HSE run on HfPtSb in Pnma finished: calculated band gap including spin-orbit coupling = 0.00 eV
r2SCAN+rVV10 run on Sm3TiSb5 in P63/mcm finished: average partial charge on samarium by Bader partitioning = 1.50 e, average partial charge on titanium by Bader partitioning = 1.22 e, average partial charge on antimony by Bader partitioning = -1.15 e
r²SCAN run on Ca2PdCuP2 in P-6m2 finished: C11 = 184 GPa, C12 = 86.6 GPa, C13 = 36.0 GPa, C33 = 112 GPa, C44 = 37.0 GPa
r²SCAN run on Zr5Si2Te2 in Cmce finished: formation enthalpy = -1.0 eV atom⁻¹
r²SCAN run on NbCoRhPd in Pmmm finished: Nb 4d PDOS at EF (states/eV/Nb atom) = 0.47, Co 3d PDOS at EF (states/eV/Co atom) = 0.51, Rh 4d PDOS at EF (states/eV/Rh atom) = 0.25, Pd 4d PDOS at EF (states/eV/Pd atom) = 0.20
r²SCAN run on BiInTaO6 in P42nm finished: reflectance at 450 nm = 12 %, reflectance at 550 nm = 21 %, reflectance at 633 nm = 21 %, reflectance at 650 nm = 20 %
r²SCAN run on Lu2Cu2In in P4/mbm finished: C_abs/V of a small sphere in water (400–700 nm) = 21 μm²/μm³, C_abs/V of a small sphere in water (700–1350 nm) = 4.9 μm²/μm³
r2SCAN shifted to the HSE06 gap run on BaNpTaO6 in P-31c finished: photon energy hν at the 1 per micron onset of direct absorption = 3.12 eV, calculated absorption onset relative to the band gap = 0.09 eV, photon energy hν at the 10 per micron onset of direct absorption = 3.14 eV, absorption coefficient at 589 nm from direct transitions = 0.00 per μm, limiting efficiency of a 0.5-micrometre-thick solar cell based on the direct absorption spectrum = 2.9 %